Q: What does r²SCAN give for AgPd5 [C2/m, no. 12] (+2% biaxial strain parallel to (001))?
A: The atomic volume is 15.6 Å³/atom.